Simulation summary

crystal, space group, functional, remark, result
MgBeZn2O4 (magnesium beryllium zinc oxide), P3m1, PBEsol+U, -, harmonic mean of the directional hole effective masses 1.029 m_0
Rb3GaH6 (rubidium gallium hydride), Fm-3m, DFT-r2SCAN, doubtful, harmonic mean of the directional hole effective masses 1.738 m_0
Li2AgGa3O6 (lithium silver gallium oxide), C2/m, DFT-HSE06, -, harmonic mean of the directional hole effective masses 1.633 m_0; frequency of the highest optical mode at Γ in the computed cell 717.7 cm⁻¹
Cs5AgCl4 (cesium silver chloride), I4/mmm, DFT-r2SCAN, -, harmonic mean of the directional hole effective masses 0.573 m_0
SnSi6C7, R3m, DFT-r2SCAN, -, harmonic mean of the directional hole effective masses 0.603 m_0
Sr4Cl3FAt4, I-42m, r2SCAN+rVV10+SOC, doubtful, harmonic mean of the directional hole effective masses 0.640 m_0
Mg4Cd2Te3S3, P1, DFT-r2SCAN, -, harmonic mean of the directional hole effective masses 0.573 m_0
Ca2PbI6 (calcium lead iodide), C2/m, r2SCAN+rVV10, -, harmonic mean of the directional hole effective masses 1.024 m_0
Mg3ZnSn2O8 (magnesium zinc tin oxide), R-3m, DFT-PBEsol, doubtful, harmonic mean of the directional hole effective masses 1.898 m_0
Ca2PbSe3 (calcium lead selenide), P-3m1, DFT (LDA), -, harmonic mean of the directional hole effective masses 0.315 m_0
Tl3Ga3SeS2Te3, P1, HSE06+D3(BJ), -, harmonic mean of the directional hole effective masses 0.204 m_0
YTeF, P63mc, SCAN+rVV10, -, harmonic mean of the directional hole effective masses 0.633 m_0
Cs2PtS2 (cesium platinum sulfide), Immm, DFT-PBEsol, -, harmonic mean of the directional hole effective masses 0.991 m_0; VRH shear modulus G 17.60 GPa; Young's modulus E in the Hill approximation 45.52 GPa; VRH Poisson's ratio 0.293; polycrystalline longitudinal sound velocity 3.104 km s⁻¹
Sr5Te4Se, C2/m, DFT-PBEsol, -, harmonic mean of the directional hole effective masses 0.345 m_0; VRH shear modulus G 23.00 GPa; Young's modulus E in the Hill approximation 57.21 GPa; frequency of the highest optical mode at Γ in the computed cell 144.2 cm⁻¹; VRH Poisson's ratio 0.243; polycrystalline longitudinal sound velocity 3.716 km s⁻¹
HgMg3O4, P-4m2, r2SCAN-L, doubtful, harmonic mean of the directional hole effective masses 1.312 m_0
Cs4BeSb2 (cesium beryllium antimonide), R-3m, DFT-PBEsol, -, harmonic mean of the directional hole effective masses 1.139 m_0; VRH shear modulus G 4.90 GPa; Young's modulus E in the Hill approximation 12.91 GPa; C11 18.95 GPa; C12 9.16 GPa